Calculated properties

Q: What does revPBE give for the (001) surface plane of C49 titanium disilicide (space group Cmcm) (8.9 Å thick layer)?
A: The density of states within about 0.2 eV of the Fermi level is 0.344 states/eV per atom.

Q: What does DFT (PBEsol) give for a neutral H interstitial in Ga3Al2P2As3 (space group R3m) (30-atom cell, from the pure elements) (remark: doubtful: it includes the strain energy of another functional's geometry)?
A: The defect formation energy is 1.57 eV.

Task: estimate the PET-OMat-S (machine-learned potential) result for Al₂Zn₂Pt₇Pd₅ (space group I4̄2m).
Answer: bulk modulus 179 GPa

Q: What does optB88-vdW give for a neutral oxygen vacancy (V_O) (site 3 of 3) in IrRh₃O₈ (space group C2/m) (24-atom supercell, elemental reference states) (remark: doubtful: it includes the strain energy of another functional's geometry)?
A: The defect formation energy is 3.04 eV.

Q: What does DFT (PBE) give for Si₃GeN₄O₂ (space group P1)?
A: The energy of formation is -1.33 eV per atom.

Q: What does DFT (r2SCAN) give for TaAgS₃ (space group Cmcm)?
A: The density of states within about 0.4 eV of the Fermi level is 0.048 states/eV per atom.

Task: estimate the DFT (PBE) result for the (100) surface plane of LaKC₂O₆ (space group Pmn2₁) (10.2 Å thick layer).
Answer: electron affinity 2.32 eV

Task: estimate the PW91 result for the (110) surface plane of NbZrHfN₃ (space group I4mm) (8.9 Å thick layer).
Answer: density of states within about 0.2 eV of the Fermi level 0.348 states/eV per atom

Q: What does revPBE+D3(BJ) give for anti-ThCr2Si2-type Ce2BiO2 (space group I4/mmm)?
A: The net moment is 0.40 μB per atom.

Task: estimate the DFT (PBEsol) result for Hf₂N₂O (space group C2/c).
Answer: energy of formation -2.30 eV per atom

Task: estimate the DFT (PBE) result for the neutral nitrogen interstitial (Nᵢ) in face-centered cubic ruthenium (27-atom host supercell).
Answer: density of states within about 0.4 eV of the Fermi level 1.016 states/eV per atom

When K3Sb (cubic, Fm-3m) is measured, the electron affinity is 0.9 eV (p-type).
Q: What does optB88-vdW give for the (110) surface plane of cubic potassium antimonide (space group Fm3̄m) (11.6 Å thick layer)?
A: The electron affinity is 1.41 eV.

Q: What does PET-MAD-S 1.6 (machine-learned potential) give for an aluminum-on-germanium substitution (Al_Ge) (site 5 of 5) in Ge₅Si₇ (space group P1) (site fraction 1/10)?
A: The substitution energy is 0.52 eV.

Q: What does hybrid DFT (HSE06) give for a sheet of TiGaCl6?
A: The electron affinity is 4.73 eV.

Task: estimate the SevenNet-0 (machine-learned potential) result for an oxygen-on-nitrogen substitution (O_N) in ordered Hf₀.₅Zr₀.₅N (space group P6̄m2) (site fraction 1/18).
Answer: substitution energy -1.43 eV

Task: estimate the DFT (LDA) result for ZnPbSeTe (space group R3m).
Answer: mean electron mass 0.27 electron masses